{"compound": "Pt2S2SeTe", "space_group": "Pm", "system": "bromine at the tellurium position, sublattice concentration 1/4", "method": "PET-MAD-S 1.6 (machine-learned potential)", "remark": "doubtful: it includes the strain energy of another functional's geometry", "energy of substitution [eV]": 0.2}
{"compound": "2H beta-gallium(II) selenide", "system": "nanosheet, 1-layer", "observed": "GaSe (phase not stated): electron affinity 3.35 eV", "method": "r²SCAN", "CBM depth below vacuum [eV]": 3.6}
{"compound": "Cd3SeTe2", "space_group": "P31m", "method": "LDA", "volume [Å3/atom]": 31}
{"compound": "Ti-In compound TiIn", "space_group": "P-6m2", "system": "(11-20) face, slab thickness = 4.6 Å", "method": "GGA-PBEsol", "electronic density of states near the Fermi level (within about 0.2 eV) [states/eV per atom]": 0.917, "spin polarisation near the Fermi level [%]": 19.22, "maximum atom-resolved spin moment [μB]": 0.792}
{"compound": "BP", "system": "Al substituting for B in a sheet, 1 in 16", "method": "GGA-PBE", "remark": "doubtful", "computed widest band gap in the vicinity of the Fermi level [eV]": 1.156}
{"compound": "tantalum molybdenum sulfide (TaMo3S8)", "space_group": "Pmm2", "system": "neutral oxygen interstitial defect, 24-atom simulation cell", "method": "r²SCAN+D3(BJ)", "displacement d_max of the most displaced host atom [Å]": 0.309}
{"compound": "Rh-Co compound RhCo2", "space_group": "P-3m1", "system": "(11-20) face, slab thickness = 6.5 Å", "method": "GGA-PBE", "mean nearest-neighbour (NN) spacing [Å]": 2.424, "film thickness measured between the outermost atomic centers [Å]": 5.183, "minimum interatomic distance [Å]": 2.367}
{"compound": "Si2AsP", "system": "neutral As vacancy (site 3 of 3) in a sheet, 36-atom cell", "method": "LDA", "remark": "doubtful", "computed widest band gap in the vicinity of the Fermi level [eV]": 0.630, "computed electronic gap between occupied and empty levels [eV]": 0.000}
{"compound": "diamond cubic Si", "space_group": "Fd-3m", "system": "P substituting for Si, 1 in 32", "method": "SevenNet-l3i5 (machine-learned potential)", "energy of substitution [eV]": 0.3}
{"compound": "tin platinum sulfide (SnPtS4)", "space_group": "C2/m", "system": "nanosheet, number of layers: 3", "method": "rev-vdW-DF2", "ionization potential (IP) [eV]": 6.2}
{"compound": "antimony(III) telluride", "space_group": "Pnma", "system": "nanosheet, number of layers: 2", "method": "HSE06@PBE", "CBM depth below vacuum [eV]": 3.9}
{"compound": "Ti2CN", "space_group": "R-3m", "system": "O substituting for N, 1 in 7", "method": "r²SCAN", "energy of substitution [eV]": -2.0}
{"compound": "(001)-oriented α-cristobalite silicon dioxide surface", "space_group": "P41212", "system": "slab thickness = 8.9 Å", "observed": "SiO2 (phase not stated): electron affinity 0.9 eV", "method": "GGA-PBE", "CBM depth below vacuum [eV]": 4.5}
{"compound": "lutetium scandium tantalum oxide (LuScTa2O8)", "space_group": "P2", "system": "molybdenum at the tantalum position (site 1 of 2), sublattice concentration 1/4", "method": "r²SCAN", "remark": "doubtful: it includes the strain energy of another functional's geometry", "energy of substitution [eV]": 4.0}
{"compound": "(010)-oriented GeSi2N4 surface", "space_group": "P21/m", "system": "slab thickness = 7.4 Å", "method": "LDA", "CBM depth below vacuum [eV]": 5.0}
{"compound": "aluminum nitride", "space_group": "F-43m", "system": "neutral aluminum vacancy defect, 54-atom simulation cell", "method": "GGA-PBE", "average outward displacement of the defect's nearest neighbors [Å]": 0.220, "displacement d_max of the most displaced host atom [Å]": 0.220}